First-principles data

With r2SCAN, we obtain for Sn incorporated on the As sublattice (4-fold site) in strontium magnesium rhodium arsenide (Sr2MgRh4As3) (C222, orthorhombic) (1 out of 9) a density of states N(E) averaged over approximately EF ± 0.4 eV of 0.459 states/eV per atom.